Computed values

| compound | symmetry | functional | remark | result |
|---|---|---|---|---|
| IrCa$_2$Si$_2$ | P4/mbm, No. 127 | DFT-r2SCAN | - | R(450 nm) 39 %; R(550 nm) 42 %; R(633 nm) 38 %; R(650 nm) 38 % |
| ScFe$_2$Sr$_3$O$_9$ | P$\bar{3}$m1, No. 164 | DFT-HSE06 | - | theoretical E$_{gap}$ 0.00 eV |
| In$_2$Co$_2$O$_7$ | I4$_1$/amd, No. 141 | r2SCAN+U | - | compression modulus 222 GPa |
| Ac$_3$YRb$_4$O$_8$ | R$\bar{3}$m, No. 166 | DFT-r2SCAN | - | effective hole mass parallel to the ab plane 1.2 m₀; hole mass parallel to the c-axis 2.9 m₀ |
| In$_3$Au$_4$Ba | P4/mmm, No. 123 | DFT-r2SCAN | - | average volume of barium atoms by Bader partitioning 27.3 Å³; average volume of gold atoms by Bader partitioning 27.5 Å³; average volume of indium atoms by Bader partitioning 21.8 Å³ |
| AgPtLa | Cmcm, No. 63 | DFT-r2SCAN | - | real part of the dielectric constant at a wavelength of 633 nm 2.6; imaginary part of the dielectric constant at a wavelength of 633 nm 15 |
| Zr$_2$LiNa$_3$O$_6$ | C2/m, No. 12 | DFT-r2SCAN | - | electron occupation of the 4d subshell per zirconium atom 1.8; DOS-weighted average of E − E$_{VBM}$ over occupied Zr 4d states -2.40 eV; electron occupation of the 2p subshell per oxygen atom 5.1; DOS-weighted average of E − E$_{VBM}$ over occupied O 2p states -1.36 eV |
| Al$_2$SrSiS$_6$ | C2/c, No. 15 | DFT-HSE06 | - | theoretical E$_{gap}$ 3.95 eV |
| SmPr$_2$K$_3$Se$_6$ | C2/m, No. 12 | r2SCAN+rVV10 shifted to the HSE06 gap | 4f levels left out | photon energy hν at the 1 per micron onset of direct absorption 3.22 eV; theoretical offset of the absorption onset above the band gap 0.59 eV; photon energy hν at the 10 per micron onset of direct absorption 3.34 eV; direct-transition absorption coefficient α(589 nm) 0.00 per μm; η$_{max}$ of an ideal 0.5 μm thick solar cell (direct transitions only) 2.2 % |
| ZnPd$_4$MgSc$_2$ | R$\bar{3}$m, No. 166 | DFT-r2SCAN | - | R(450 nm) 37 %; R(550 nm) 44 %; R(633 nm) 47 %; R(650 nm) 47 % |
| InFe$_2$O$_4$ | Cm, No. 8 | r2SCAN+U shifted to the HSE06 gap | - | refractive index n$_b$ at 589 nm 1.72; refractive index along the c axis at 589 nm 2.12; n(589 nm) for E ⊥ bc 2.32 |
| SnZrSe$_4$ | Imm2, No. 44 | r2SCAN+rVV10 shifted to the HSE06 gap | - | a-axis refractive index at 589 nm 3.44; refractive index n$_b$ at 589 nm 4.16; refractive index along the c axis at 589 nm 3.10 |
| Cu$_2$Pd$_3$Mn$_2$ | C2/m, No. 12 | DFT-r2SCAN | - | distance between nearest copper atoms 2.55 Å; minimum Mn–Cu interatomic distance 2.63 Å; minimum Pd–Cu interatomic distance 2.63 Å; minimum Mn–Pd interatomic distance 2.65 Å |
| Cu2ZrTeSeS | C2/m | DFT-r2SCAN | - | average volume of copper atoms by Bader partitioning 14.1 Å³; average volume of zirconium atoms by Bader partitioning 13.9 Å³; average volume of tellurium atoms by Bader partitioning 33.9 Å³; average volume of selenium atoms by Bader partitioning 27.1 Å³; average volume of sulfur atoms by Bader partitioning 26.3 Å³ |
| C$_{15}$H$_{15}$FN$_2$O$_2$ | P$\bar{1}$, No. 2 | r2SCAN+rVV10 | - | minimum H–N interatomic distance 1.01 Å; minimum C–H interatomic distance 1.08 Å; minimum C–N interatomic distance 1.15 Å; minimum C–O interatomic distance 1.23 Å; minimum C–F interatomic distance 1.35 Å; distance between nearest carbon atoms 1.37 Å |
| BiCa$_3$Te | Cmce, No. 64 | r2SCAN+rVV10 | - | C$_{44}$ 27.2 GPa; C$_{55}$ 28.0 GPa; C$_{66}$ 23.9 GPa |
| ZrLi$_2$F$_6$ | C2/c, No. 15 | DFT-r2SCAN | - | C$_{11}$ 131 GPa; C$_{12}$ 31.3 GPa; C$_{13}$ 62.9 GPa; C$_{22}$ 117 GPa; C$_{23}$ 73.5 GPa; C$_{33}$ 122 GPa |
| Bi$_4$Au$_3$Gd$_3$ | I$\bar{4}$3d, No. 220 | r2SCAN+rVV10 | - | C$_{11}$ 128 GPa; C$_{12}$ 55.8 GPa; C$_{44}$ 41.5 GPa |
| ferroelectric orthorhombic ZrO$_2$ | - | DFT-r2SCAN | - | C$_{44}$ 86.1 GPa; C$_{55}$ 83.9 GPa; C$_{66}$ 121 GPa |
| PbHgRb$_2$ | Cmcm, No. 63 | DFT-r2SCAN | - | hole effective mass along a 0.55 m₀; hole mass parallel to the c-axis 1.0 m₀; hole effective mass along the b axis 2.8 m₀ |
| Zr$_2$URb$_2$Se$_6$ | C2/m, No. 12 | r2SCAN+rVV10 | - | magnetization M 0.34 Bohr magnetons per atom |
| Zr$_4$Mg$_2$Sc | Cmmm, No. 65 | DFT-r2SCAN | - | colour parameter L* 81; a* coordinate in CIELAB color space 0.00; yellowness (b*) 0.00; CIE 1976 a,b chroma 0.00 |
| SrScCmO$_4$ | Cmc2$_1$, No. 36 | DFT-r2SCAN | - | Cm-site μ$_{spin}$ magnitude (incl. SO coupling) 6.10 μ_B |
| Al$_2$Mn$_2$YC | P4/mmm, No. 123 | DFT-r2SCAN | - | average net Bader charge per Y atom 1.61 e; average net Bader charge per Mn atom -0.15 e; average net Bader charge per C atom -1.46 e |